Computed values

As4 Be1 Si2 Zn1 (space group No. 82); DFT-r2SCAN; net magnetic moment μ 0.00 μB per atom
FeAl3Si2 (space group Pbcn); DFT-PBEsol; net magnetic moment μ 0.00 μB per atom
VSbO4 (space group Pbcn); r²SCAN+rVV10; net magnetic moment μ 0.00 μB per atom
Ti2Fe3Si (titanium iron silicide) (space group No. 194); DFT-r2SCAN; net magnetic moment μ 0.67 μB per atom
Hf1 Na1 O6 Sb1 Sr1 (space group No. 216); DFT-HSE06; net magnetic moment μ 0.00 μB per atom
Ti-Ni-Al compound TiNi3Al2 (space group No. 164); DFT-PBEsol; net magnetic moment μ 0.00 μB per atom
Sr5Nb8O24 (strontium niobium oxide) (space group No. 221); DFT-r2SCAN; net magnetic moment μ 0.00 μB per atom
CaV4O6 (calcium vanadium oxide) (space group No. 63); DFT-r2SCAN; net magnetic moment μ 0.00 μB per atom